crystal  symmetry  functional  result
monoclinic C11H18Cl3N3O3  Pc  r2SCAN+rVV10  2p-projected electron count per C site in the occupied bands 2.6; occupied C 2p band center relative to the valence band maximum -5.00 eV; 1s-projected electron count per H site in the occupied bands 0.7; occupied H 1s band center relative to the valence band maximum -5.49 eV; 2p-projected electron count per O site in the occupied bands 4.7; occupied O 2p band center relative to the valence band maximum -2.63 eV
trigonal FeScIrO6  P-31c  r2SCAN+U  3d-projected electron count per Fe site in the occupied bands 5.6; occupied Fe 3d band center relative to the valence band maximum -6.44 eV; 3d-projected electron count per Sc site in the occupied bands 1.2; occupied Sc 3d band center relative to the valence band maximum -3.67 eV; 5d-projected electron count per Ir site in the occupied bands 6.1; occupied Ir 5d band center relative to the valence band maximum -5.26 eV
CsGaHP3O10  Pca21  r²SCAN  1s-projected electron count per H site in the occupied bands 0.4; occupied H 1s band center relative to the valence band maximum -7.28 eV; 3p-projected electron count per P site in the occupied bands 1.1; occupied P 3p band center relative to the valence band maximum -5.42 eV; 2p-projected electron count per O site in the occupied bands 5.0; occupied O 2p band center relative to the valence band maximum -2.82 eV
triclinic C22H32N6O6  P-1  r2SCAN+rVV10  2p-projected electron count per N site in the occupied bands 3.7; occupied N 2p band center relative to the valence band maximum -4.65 eV